Calculations on neutral V_Ta (4-fold site) in Ta₅B₂P (space group Fmmm, orthorhombic) (relative to the pure elements, supercell of 32 atoms) with r2SCAN meta-GGA yield a defect formation enthalpy ΔHf of 3.01 eV.
Calculations on neutral V_Zr (8-fold site) in Zr₃SiO₈ (space group I4̄2m, tetragonal) (relative to the pure elements, supercell of 24 atoms) with optB86b-vdW (remark: doubtful: it includes the strain energy of another functional's geometry) yield a defect formation enthalpy ΔHf of 17.57 eV.
Calculations on neutral Agᵢ in cubic barium disilicide (supercell size: 48 atoms, chemical potential limit: Ba-rich) with MS1 (remark: doubtful: it includes the strain energy of another functional's geometry) yield a defect formation enthalpy ΔHf of 2.58 eV.
Calculations on neutral V_Au in GaAuTe₂ (space group I4̄2d, tetragonal) (relative to the pure elements, supercell of 32 atoms) with BEEF-vdW (remark: doubtful: it includes the strain energy of another functional's geometry) yield a defect formation enthalpy ΔHf of -0.35 eV.
With HSE06 hybrid DFT, we obtain for a neutral Zr-on-Ti antisite in MgZr2Ti (space group P4/mmm) (36-atom cell, from the pure elements) (remark: doubtful: it includes the strain energy of another functional's geometry) a defect formation enthalpy ΔHf of 0.25 eV.
With DFT (PBEsol), we obtain for neutral V_Hf in WTiHfGe₆ (space group P2, monoclinic) (relative to the pure elements, supercell of 36 atoms) a defect formation enthalpy ΔHf of 3.14 eV.
With r2SCAN-L, we obtain for neutral Mg_Pb (site 1 of 2) in Pb₄MgSe₅ (space group C2/m, monoclinic) (relative to the pure elements, supercell of 30 atoms) (remark: doubtful: it includes the strain energy of another functional's geometry) a defect formation enthalpy ΔHf of -1.17 eV.
Calculations on neutral V_Se (site 2 of 2) in Pt₃SSe₂Te₃ (space group Cm, monoclinic) (relative to the pure elements, supercell of 27 atoms) with MS2 (remark: doubtful: it includes the strain energy of another functional's geometry) yield a defect formation enthalpy ΔHf of 1.79 eV.
Calculations on neutral S_W (site 2 of 2) in W₂Ta₂S₃Se₅ (space group P3m1, trigonal) (relative to the pure elements, supercell of 36 atoms) with r2SCAN meta-GGA (remark: doubtful: it includes the strain energy of another functional's geometry) yield a defect formation enthalpy ΔHf of 4.87 eV.
With PET-OMat-S (machine-learned potential), we obtain for a neutral Sb vacancy in a sheet of Sb2Te5 (35-atom cell, Sb-rich) a defect formation enthalpy ΔHf of 0.93 eV.
With MS1, we obtain for neutral V_Ta in TaTi₃C (space group C2/m, monoclinic) (relative to the pure elements, supercell of 30 atoms) (remark: doubtful: it includes the strain energy of another functional's geometry) a defect formation enthalpy ΔHf of 2.43 eV.
With DFT (PBEsol), we obtain for neutral V_Zn in ZnHgSSe (space group R3m, rhombohedral) (relative to the pure elements, supercell of 28 atoms) a defect formation enthalpy ΔHf of 2.39 eV.
With optB88-vdW, we obtain for a neutral As-on-Pd antisite in Sr3Pd2As3 (space group P21/m) (32-atom cell, from the pure elements) (remark: doubtful: it includes the strain energy of another functional's geometry) a defect formation enthalpy ΔHf of 1.10 eV.
With MS-PBEl, we obtain for neutral V_Pb in PbAgCs₂Cl₆ (space group I4/m, tetragonal) (relative to the pure elements, supercell of 40 atoms) (remark: doubtful: it includes the strain energy of another functional's geometry) a defect formation enthalpy ΔHf of 3.09 eV.
With OFR2, we obtain for neutral Asᵢ in As (arsenic) (space group P3̄m1, trigonal) (relative to the pure elements, supercell of 36 atoms) (remark: doubtful: it includes the strain energy of another functional's geometry) a defect formation enthalpy ΔHf of 1.75 eV.
With r2SCAN meta-GGA, we obtain for neutral V_B (6-fold site) in NiRh₃B₂ (space group C2/m, monoclinic) (relative to the pure elements, supercell of 36 atoms) a defect formation enthalpy ΔHf of 2.60 eV.
With r2SCAN meta-GGA, we obtain for neutral Oᵢ in Sc₃PTe (space group P1̄, triclinic) (relative to the pure elements, supercell of 30 atoms) a defect formation enthalpy ΔHf of -5.65 eV.
With PET-OMat-S (machine-learned potential), we obtain for a neutral Pt-on-B antisite in CaPt2B2C (space group I4/mmm) (30-atom cell, from the pure elements) a defect formation enthalpy ΔHf of 3.04 eV.
Calculations on neutral V_Mo in Mo₂P₃ (space group P6̄m2, hexagonal) (supercell size: 35 atoms, chemical potential limit: P-rich) with DFT-LDA (remark: doubtful: it includes the strain energy of another functional's geometry) yield a defect formation enthalpy ΔHf of 2.53 eV.
Calculations on neutral V_Al in AlZn₇ (space group Fm3̄m, cubic) (supercell size: 32 atoms, chemical potential limit: Al-rich) with HSE06 hybrid DFT (remark: doubtful: it includes the strain energy of another functional's geometry) yield a defect formation enthalpy ΔHf of 0.29 eV.
Calculations on a neutral Pd vacancy (site 2 of 3) in LaPd6Cu6 (space group C2/m) (26-atom cell, from the pure elements) with BEEF-vdW (remark: doubtful: it includes the strain energy of another functional's geometry) yield a defect formation enthalpy ΔHf of 1.15 eV.
With r2SCAN meta-GGA, we obtain for a neutral Ni-on-Zn antisite in BaNi3Zn2 (space group P6/mmm) (36-atom cell, from the pure elements) a defect formation enthalpy ΔHf of 0.73 eV.
With optB88-vdW, we obtain for a neutral Pt vacancy (8-fold site) in Nb4Pt5Ge5 (space group C2) (28-atom cell, from the pure elements) a defect formation enthalpy ΔHf of 3.04 eV.
Calculations on a neutral Se vacancy (site 5 of 6) in ZrSn4S4Se6 (space group P3m1) (45-atom cell, from the pure elements) with rVV10 yield a defect formation enthalpy ΔHf of 2.77 eV.
With r2SCAN meta-GGA, we obtain for neutral W_Ru in Ir₃Ru₃W₂ (space group P6̄m2, hexagonal) (relative to the pure elements, supercell of 24 atoms) a defect formation enthalpy ΔHf of 0.90 eV.
With HSE06 hybrid DFT, we obtain for neutral V_Se in ZnCdSeTe (space group R3m, rhombohedral) (relative to the pure elements, supercell of 28 atoms) a defect formation enthalpy ΔHf of 2.91 eV.
Calculations on neutral Sn_Tl in Sn₂Tl₂S₃ (space group C2/c, monoclinic) (relative to the pure elements, supercell of 28 atoms) with DFT-LDA (remark: doubtful: it includes the strain energy of another functional's geometry) yield a defect formation enthalpy ΔHf of 0.66 eV.
Calculations on a neutral Ta-on-In antisite in Ta3In (space group Pm-3n) (32-atom cell, Ta-rich) with DFT (PBEsol) yield a defect formation enthalpy ΔHf of -0.81 eV.
Calculations on neutral V_Rh (next to 12 Rh) in Rh₄Fe (space group I4/mmm, tetragonal) (supercell size: 25 atoms, chemical potential limit: Rh-rich) with DFT (PBEsol) (remark: not the ground state) yield a defect formation enthalpy ΔHf of 2.02 eV.
Calculations on a neutral H interstitial in In4GaP5 (space group I-4) (30-atom cell, from the pure elements) with r2SCAN+rVV10 (remark: doubtful: it includes the strain energy of another functional's geometry) yield a defect formation enthalpy ΔHf of 1.97 eV.
Calculations on a neutral O interstitial in AgHg2InS4 (space group I-42m) (32-atom cell, from the pure elements) with r2SCAN+D3(BJ) (remark: doubtful: it includes the strain energy of another functional's geometry) yield a defect formation enthalpy ΔHf of -0.35 eV.
With HSE06 hybrid DFT, we obtain for neutral Mg_Ag (site 4 of 5) in AlAg₁₂Mg₃ (space group P4/mmm, tetragonal) (relative to the pure elements, supercell of 32 atoms) (remark: doubtful: it includes the strain energy of another functional's geometry) a defect formation enthalpy ΔHf of -0.02 eV.